Simulation summary

TaN(100) slab (cubic polymorph), initially bare, with F surface coverage of 15.6 atoms per square nanometre, removal of one surface atom as TaF5(g), 0.77 nm² cell
functional: rev-vdW-DF2//r²SCAN+rVV10
remark: not checked against measurements; a rebuilt layer, which a real surface needn't reach; an upper bound; r2SCAN+rVV10's magnetism here may be an artefact; the slab may be too thin; the starting surface has a lower form
removal energy (at the easiest site found, with any ligands taken from the surface): 5.79 eV

bare Ir(100) following bromine adsorption, 10.2 × 10¹⁴ cm⁻² Br added, removal of one surface atom as IrBr3(g), 1.18 nm² cell
functional: rev-vdW-DF2//r²SCAN+rVV10
remark: not checked against measurements; an upper bound
removal energy (at the easiest site found, with any ligands taken from the surface): 3.42 eV

bare Ag(111) following bromine adsorption, 1.2 × 10¹⁴ cm⁻² Br added, removal of one surface atom as AgBr(g), 0.86 nm² cell
functional: rev-vdW-DF2//r²SCAN+rVV10
remark: not checked against measurements; an upper bound
removal energy (at the easiest site found, with any ligands taken from the surface): 3.33 eV

O adsorbed at 3.1 per nm² on Ge(100)-(2×1) with one Cl terminating each dimer atom, removal of one surface atom as GeCl(g), 1.28 nm² cell
functional: rev-vdW-DF2//r²SCAN+rVV10
remark: not checked against measurements; a rebuilt layer, which a real surface needn't reach; an upper bound
removal energy (at the easiest site found, with any ligands taken from the surface): 3.55 eV

hydroxylated m-ZrO2(001) (7.5 bridging OH/nm²) after adsorption of 5.6 HF/nm², removal of one surface atom as ZrF4(g), 1.07 nm² cell
functional: rev-vdW-DF2//r²SCAN+rVV10
remark: not checked against measurements; a lower structure may exist; a rebuilt layer, which a real surface needn't reach; an upper bound
removal energy (at the easiest site found, with any ligands taken from the surface): 5.85 eV

initially bare Nb(110), after adsorbing 6.5 N per nm², removal of one surface atom as Nb(g), 0.92 nm² cell
functional: r²SCAN+rVV10
remark: not checked against measurements; a rebuilt layer, which a real surface needn't reach; an upper bound
removal energy (at the easiest site found, with any ligands taken from the surface): 8.43 eV

Si(111), with one H on each top Si atom, after adsorbing 3.5 HCl per nm², removal of one surface atom as SiCl2(g), 1.15 nm² cell
functional: RPBE//r²SCAN+rVV10
remark: not checked against measurements; a rebuilt layer, which a real surface needn't reach; an upper bound
removal energy (at the easiest site found, with any ligands taken from the surface): 1.15 eV

H-covered ZrN(100) at a coverage of 19.1 H atoms/nm², starting from the clean surface, removal of one surface atom as NH3(g), 0.84 nm² cell
functional: rev-vdW-DF2//r²SCAN+rVV10
remark: not checked against measurements; a rebuilt layer, which a real surface needn't reach; an upper bound
removal energy (at the easiest site found, with any ligands taken from the surface): 1.47 eV